Computed values

- In2BiSb3 (space group P-6m2): PET-OMat-S (machine-learned potential) (remark: doubtful: the cell and its end members may not have kept one structure) mixing enthalpy with respect to P6/mmm InBi2 and P6/mmm InSb2 3.549 meV/atom